DFT results

| Formula | Space group | Case | Theory | Remark | Result |
|---|---|---|---|---|---|
| α-cristobalite SiO2(101) surface with 4.9 single silanols/nm² | - | etch step (*O)3SiF + HF(g) → (*O)2SiF2 + *OH (HF breaking the Si-O back bond; biaxially strained by +4%), simulation box with 1.76 nm² in-plane area | r²SCAN+rVV10 | - | length of the newly formed Si–F bond in the product 1.58 Å; length of the newly formed O–H bond in the product 0.96 Å |
| uncovered (110) face of tantalum | - | Cl atom (bonded to 3 Ta of the surface) of reacted SiMe3Cl (split into C3H9Si (on Ta) and Cl (on Ta)), areal coverage of 0.81 per square nanometer | PBEsol ΔSCF on r²SCAN+rVV10 geometries | not checked against measurements; other products may be lower | core-level Cl 2p3/2 binding-energy shift (relative to Cl bonded to Si in gaseous SiMe3Cl, after adding the adsorbate-free surface's work function) -0.62 eV |
| amorphous Y2Si2O7 | - | one H2O molecule, at one cell's bottleneck, in a ring of 3 Y, 3 Si and 6 O atoms, centred 1.95 Å from the nearest atom of the undisturbed glass, closest contact H to O 1.47 Å, at the transition state | r²SCAN+rVV10 | a learned potential made the glass; for the intact gas, which may also react with the glass; a lower path may be missing | harmonic vibrational frequency of the guest's 7th highest mode with the glass atoms frozen 410 cm⁻¹; harmonic vibrational frequency of the guest's 8th highest mode with the glass atoms frozen 370 cm⁻¹ |
| gas-phase dissociation CoEt(CO)4 → Co(CO)4 + C2H5 | - | - | r²SCAN-D4//ωB97X-D3(BJ) | not checked against measurements; the double hybrid and the other functionals disagree | bond cleavage energy at 0 K 1.55 eV |
| amorphous oxide with a metal composition of In:Ga:Zn = 1:3:6 | - | O atom (bonded to 2 Ga and 1 Zn; 2.78 Å from the defect) at an O vacancy holding one H (charge +1; as H on metal; the missing O was bonded to 4 Zn; nearest metals Zn at 2.0 Å, Zn at 2.0 Å, Zn at 2.9 Å, Zn at 2.9 Å and Zn at 3.3 Å) | LAK on r²SCAN geometries | such values missed their lab check; a learned potential made the glass | oxygen-17 quadrupolar coupling C_Q 4.69 MHz |
| zinc-blende BP | F-43m | Ca on B's site | r²SCAN with HSE06 band edges | such peaks were too low in GaN; this method missed its lab check on levels | luminescence band maximum for radiative capture of a hole by the defect with charge -1 1.40 eV |
| Pd2Al3 | P-3m1 | free-standing 0.44 nm diameter [0001] nanowire, 5 atoms per repeat, as Al3Pd2 | PBEsol on rescaled r²SCAN geometries | not checked against measurements | formation energy per atom relative to the parent bulk crystal at 0 K 1.529 eV atom⁻¹; (E − E_bulk)/A at 0 K (A the nominal surface area) 1.72 J m⁻² |
| uncovered (111) face of platinum | - | Cl atom (bonded to 3 Pt of the surface) of the adsorbed product of the step WCl5 → WCl4* + Cl*, areal coverage of 0.94 per square nanometer | RPBE ΔSCF on r²SCAN+rVV10 geometries | not checked against measurements; the program warned about the relaxation's electronic state; the product may have lower forms | Cl 2p3/2 binding energy shift relative to Cl bonded to H in gas-phase HCl (work function of the adsorbate-free surface added) -3.36 eV |
| adsorbate-free Si(001)-(2 × 1) | - | reaction Al(CH3)3(g) → Al(CH3)2* + CH3* (dissociative adsorption; the two halves go to neighbouring atoms of two dimers in one row) at whichever two nearby dimer atoms give the lowest path (bare Si and bare Si), simulation box cross-sectional area: 2.36 nm2 | RPBE//r²SCAN+rVV10 | not checked against measurements; a state with two lone dangling bonds may have a lower, spin-polarized form | energy change on forming the product from the separated reactants -1.42 eV |
| ordered Hf0.5Zr0.5O2 | Pc | Ta(Hf) defect, polar orthorhombic phase, Hf and Zr in alternate (001) planes, charge -1, spin 1, about C1 symmetry, nucleus: Hf with 7 O at 2.05 to 2.27 Å, 3.53 Å from the atom with the most spin | DD-PBE0 on HSE06 geometries | - | Voronoi spin population of the atom 0.006 electrons |
| protolytic elimination of HCl from Ti(CH3)Cl3 + HI to form Ti(CH3)Cl2I in the gas phase | - | - | ωB97X-D3(BJ) | - | Ti-I distance (new bond, first product) 2.52 Å; Mayer bond order (MBO) of the newly formed Ti–I bond in the first product 1.22; Hirshfeld atomic charge of titanium in product 1 0.39 e; length of the newly formed H–Cl bond in the second product 1.28 Å; Mayer bond order of the new H-Cl bond in the second product 0.99 |
| wurtzite aluminum nitride | P63mc | Mn(Al) defect, charge +1, spin 3/2, about Cs symmetry, nucleus: Al with 4 N at 1.87 to 1.94 Å, 3.13 Å from the atom with the most spin | DD-PBE0 on HSE06 geometries | the isotropic part lacks core polarization | a_iso(²⁷Al) 4.69 MHz; ²⁷Al anisotropic hyperfine constant b (A∥ = a + 2b) 0.83 MHz |